Computed values

formula; space group; theory; plasma frequency [eV]; rms Fermi velocity [×10⁵ m/s]; resistivity times mean free path [×10⁻¹⁶ Ω m²]; lowest plasma frequency [eV]; highest plasma frequency [eV]; resistivity times mean free path along best axis [×10⁻¹⁶ Ω m²]
MgZr4Ir5; P4/mmm; r2SCAN; 5.22; 5.77; 10.7; 1.68; 6.28; 7.43